With r2SCAN meta-GGA, we obtain for Sr₂MgNi₄Ge₃ (space group P4̄m2) a CIE L* of 79, a CIELAB a* of 1, a CIELAB b* (+ yellow, − blue) of 12 and a CIELAB chroma C* of 12. With r2SCAN meta-GGA, we obtain for Sr₂PdCu (space group P2₁/m) a CIE L* of 76, a CIELAB a* of 3, a CIELAB b* (+ yellow, − blue) of 7 and a CIELAB chroma C* of 8. Calculations on Sr₂Pd₃Sn₂ (space group C2/m) with r2SCAN meta-GGA yield a CIE L* of 75, a CIELAB a* of 2, a CIELAB b* (+ yellow, − blue) of 6 and a CIELAB chroma C* of 6. Calculations on Ni₃PtGe₄ (space group Pm) with r2SCAN meta-GGA yield a CIE L* of 78, a CIELAB a* of 0.00, a CIELAB b* (+ yellow, − blue) of 5 and a CIELAB chroma C* of 5. With r2SCAN meta-GGA, we obtain for Ti₄Co₅Al (space group P4/mmm) a CIE L* of 76, a CIELAB a* of 0.00, a CIELAB b* (+ yellow, − blue) of -3 and a CIELAB chroma C* of 3. With r2SCAN meta-GGA, we obtain for MgTiRhPt (space group F-43m) a CIE L* of 74, a CIELAB a* of 0.00, a CIELAB b* (+ yellow, − blue) of -2 and a CIELAB chroma C* of 2. Calculations on Ca₇Rh₂Au₂ (space group Imm2) with r2SCAN meta-GGA yield a CIE L* of 79, a CIELAB a* of -1, a CIELAB b* (+ yellow, − blue) of 5 and a CIELAB chroma C* of 5. With r2SCAN meta-GGA, we obtain for La₂PtGa₅ (space group Cmcm) a CIE L* of 81, a CIELAB a* of 1, a CIELAB b* (+ yellow, − blue) of 2 and a CIELAB chroma C* of 3. Calculations on Tm3Ni7B2 (space group P63/mmc) with r2SCAN meta-GGA yield a CIE L* of 80, a CIELAB a* of 2, a CIELAB b* (+ yellow, − blue) of 4 and a CIELAB chroma C* of 4. With r2SCAN meta-GGA, we obtain for V5Zn2C3 (space group R-3m) a CIE L* of 78, a CIELAB a* of 0.00, a CIELAB b* (+ yellow, − blue) of 3 and a CIELAB chroma C* of 3. With r2SCAN meta-GGA, we obtain for Y₃Ni₂Ga₉ (space group Immm) a CIE L* of 79, a CIELAB a* of 0.00, a CIELAB b* (+ yellow, − blue) of 2 and a CIELAB chroma C* of 2. Calculations on AuZnGa₂ (space group P2₁/m) with r2SCAN meta-GGA yield a CIE L* of 88, a CIELAB a* of -1, a CIELAB b* (+ yellow, − blue) of -3 and a CIELAB chroma C* of 3. Calculations on Y₄GeP₃ (space group Pm3̄m) with r2SCAN meta-GGA yield a CIE L* of 62, a CIELAB a* of 1, a CIELAB b* (+ yellow, − blue) of 2 and a CIELAB chroma C* of 2. With r2SCAN meta-GGA, we obtain for Y₂Au₄InGa₃ (space group P4̄m2) a CIE L* of 77, a CIELAB a* of 2, a CIELAB b* (+ yellow, − blue) of 5 and a CIELAB chroma C* of 5. With r2SCAN meta-GGA, we obtain for In6Ga2Bi (space group C2/m) a CIE L* of 94, a CIELAB a* of 0.00, a CIELAB b* (+ yellow, − blue) of 0.00 and a CIELAB chroma C* of 0.00. With r2SCAN meta-GGA, we obtain for Re₃P₄ (space group C2/m) a CIE L* of 72, a CIELAB a* of 0.00, a CIELAB b* (+ yellow, − blue) of 1 and a CIELAB chroma C* of 1. Calculations on LiNiH3 (space group Pm-3m) with r2SCAN meta-GGA yield a CIE L* of 90, a CIELAB a* of -3, a CIELAB b* (+ yellow, − blue) of 0.00 and a CIELAB chroma C* of 3. With r2SCAN meta-GGA, we obtain for Mg₇Sn (space group P6̄m2) a CIE L* of 94, a CIELAB a* of 0.00, a CIELAB b* (+ yellow, − blue) of 0.00 and a CIELAB chroma C* of 0.00. Calculations on CuSc₆Se₃S₂ (space group C2/m) with r2SCAN meta-GGA yield a CIE L* of 66, a CIELAB a* of 7, a CIELAB b* (+ yellow, − blue) of 9 and a CIELAB chroma C* of 12. With r2SCAN meta-GGA, we obtain for La₃Mg₃Ga₈ (space group Immm) a CIE L* of 82, a CIELAB a* of 1, a CIELAB b* (+ yellow, − blue) of -1 and a CIELAB chroma C* of 2. Calculations on BaTiSe3 (space group P63/mmc) with r²SCAN+rVV10 yield a CIE L* of 60, a CIELAB a* of 5, a CIELAB b* (+ yellow, − blue) of 0.00 and a CIELAB chroma C* of 5. With r2SCAN meta-GGA, we obtain for La₂AgSn (space group P4/mmm) a CIE L* of 75, a CIELAB a* of 3, a CIELAB b* (+ yellow, − blue) of 4 and a CIELAB chroma C* of 5. Calculations on ZrRhIn2 (space group Cmcm) with r2SCAN meta-GGA yield a CIE L* of 81, a CIELAB a* of -2, a CIELAB b* (+ yellow, − blue) of 8 and a CIELAB chroma C* of 8. Calculations on Mg₃Pd₂Ga₄ (space group C2/m) with r2SCAN meta-GGA yield a CIE L* of 84, a CIELAB a* of 2, a CIELAB b* (+ yellow, − blue) of 2 and a CIELAB chroma C* of 3. With r2SCAN meta-GGA, we obtain for HfPd₄Zn₃ (space group Pmma) a CIE L* of 74, a CIELAB a* of 8, a CIELAB b* (+ yellow, − blue) of 2 and a CIELAB chroma C* of 8. With r2SCAN meta-GGA, we obtain for Zr6InSn (space group P-6m2) a CIE L* of 79, a CIELAB a* of -1, a CIELAB b* (+ yellow, − blue) of 2 and a CIELAB chroma C* of 2. With r2SCAN meta-GGA, we obtain for Y₃Pd₄Ge₄ (space group Immm) a CIE L* of 73, a CIELAB a* of 1, a CIELAB b* (+ yellow, − blue) of 0.00 and a CIELAB chroma C* of 1. With r2SCAN meta-GGA, we obtain for SrInGa (space group Imm2) a CIE L* of 82, a CIELAB a* of -4, a CIELAB b* (+ yellow, − blue) of -2 and a CIELAB chroma C* of 4. Calculations on Ta₂Pd₈Al (space group Immm) with r2SCAN meta-GGA yield a CIE L* of 80, a CIELAB a* of 1, a CIELAB b* (+ yellow, − blue) of -1 and a CIELAB chroma C* of 2. Calculations on BaAg₄In₂ (space group I4/mcm) with r2SCAN meta-GGA yield a CIE L* of 80, a CIELAB a* of -4, a CIELAB b* (+ yellow, − blue) of -1 and a CIELAB chroma C* of 4. With r2SCAN meta-GGA, we obtain for Ca₂Ir₃PtGe₄ (space group P4̄m2) a CIE L* of 79, a CIELAB a* of 4, a CIELAB b* (+ yellow, − blue) of 6 and a CIELAB chroma C* of 7. With r2SCAN meta-GGA, we obtain for MgRh3Ga2 (space group P4/mmm) a CIE L* of 76, a CIELAB a* of 0.00, a CIELAB b* (+ yellow, − blue) of 1 and a CIELAB chroma C* of 1.